HSE03 gives the N_O defect (site 1 of 2) in titanium dioxide [Imma] (5% N-doped, under +3% (100) epitaxial strain) (remark: doubtful) a calculated largest energy gap near the Fermi level of 1.994 eV. Experiment gives undoped TiO2 (phase not stated) a band gap of 3.01 eV. mBJ gives the P_Ge defect in ordered Si0.5Ge0.5 [P-6m2] (12.5% P-doped) a calculated largest energy gap near the Fermi level of 0.532 eV and a calculated HOMO-LUMO gap of 0.000 eV. In the lab, Si0.5Ge0.5 (alloy, amorphous) shows an optical gap of 1.43 eV (film, hydrogenated a-Si,Ge:H, about 50 at.% Ge, magnetron sputtered, Tauc plot). MACE-MPA-0 (machine-learned potential) gives the neutral Va_Sb defect in A7 antimony (32-atom host supercell, chemical potentials taken from the elemental phases) an E_form of 1.11 eV. In experiments on Sb (rhombohedral, R-3m), the vacancy formation energy is 1.4 eV. DFT (r2SCAN) predicts that the (010) ordered Ta0.5Nb0.5N surface [Pmm2] (7.3 Å thick film) has a DOS near EF (about ±0.2 eV) of 0.489 states/eV per atom. DFT (PBE) gives the (001) surface of NaSb [P21/c] (5.6 Å film) an IP of 3.63 eV. DFT (PBE) gives the (10-10) Ga3Al3As2PSb3 surface [P31m] (6.3 Å thick film) an E_vac − E_CBM of 4.62 eV. DFT (PBEsol) gives the Ga_Co defect in MnCoB4 [Pmm2] (1/4 substitution) a cell parameter a of 2.799 Å, a unit-cell edge length b of 4.428 Å, a c of 3.791 Å, a mean distance between the dopant and its 8 nearest neighbours of 2.187 Å and a ΔV_atom/V_atom of 3.025 %. SevenNet-l3i5 (machine-learned potential) gives the (11-20) ordered W0.5Mo0.5N surface [P3m1] (5.6 Å thick film) a γ_surf of 1.92 J/m².